First-principles data

crystal & space group & case & theory & remark & surface energy σ [J/m2] \\
\hline
In2PAs & R3m & (11-20) surface, 10.6 Å film & rev-vdW-DF2 & doubtful: it includes the strain energy of another functional's geometry & 0.65 \\
TiMo & Cmmm & (0 1 0) surface, 9.2 Å film & WC & doubtful: it includes the strain energy of another functional's geometry & 2.38 \\
barium monosilicide & Cmcm & (0 0 1) surface, 4.1 Å film & PET-OMat-S (machine-learned potential) & - & 0.49 \\
RhCuAl2 & P4/mmm & (110) surface, 6.3 Å film & PET-OMat-S (machine-learned potential) & - & 1.32 \\
CaGaGeH & P3m1 & (11$\bar{2}$0) surface, 4.2 Å film & optB86b-vdW & doubtful: it includes the strain energy of another functional's geometry & 0.92 \\
InGa$_{2}$As$_{3}$ & Imm2 & (0 1 0) surface, 18.7 Å film & r²SCAN & - & 0.68 \\
ordered Sn$_{0.5}$Si$_{0.5}$O$_{2}$ & P$\bar{4}$2$_{1}$m & (0 0 1) surface, 11.9 Å film & vdW-DF-cx & doubtful: it includes the strain energy of another functional's geometry & 2.73 \\
HfTaN$_{2}$ & P$\bar{6}$m2 & (11$\bar{2}$0) surface, 6.1 Å film & PET-OMat-S (machine-learned potential) & - & 2.04 \\
NiZnGa2 & P-3m1 & (10-10) surface, 16.7 Å film & MACE-MPA-0 (machine-learned potential) & - & 0.76 \\
ordered Ta$_{0.5}$Nb$_{0.5}$Al$_{3}$ & C2/m & (0 1 0) surface, 7.7 Å film & PET-OMat-S (machine-learned potential) & - & 1.92 \\
ordered Mg$_{0.2}$Zn$_{0.8}$S$_{0.8}$Se$_{0.2}$ & R3m & (11$\bar{2}$0) surface, 5.9 Å film & PBEsol+D3 & doubtful: it includes the strain energy of another functional's geometry & 0.75 \\
FeTeS & Pmn2$_{1}$ & (1 0 0) surface, 9.0 Å film & PBEsol & doubtful & 1.14 \\